First-principles data

## bare Ru(0001) vs. a-HfO2 (6.7 OH/nm²), initial uptake of (cyclopentadienyl)tris(dimethylamido)hafnium after the inhibitor trimethoxy(propyl)silane (100 Pa; a full layer wherever it stays), gas-phase precursor at a pressure of 10 Pa
transition-state theory on optB88-vdW//r²SCAN+rVV10 (no better than guessing on published processes) results
remark: r2SCAN+rVV10 missed its lab check on sticking probabilities; first steps on ideal surfaces, not a film's selectivity; one patch of a glass that a learned potential made; this approach missed its lab check on selectivity; uptake on Ru(0001) may be too high
orders of magnitude by which uptake on Ru(0001) is faster than on HfO2 at 150 °C: 17.8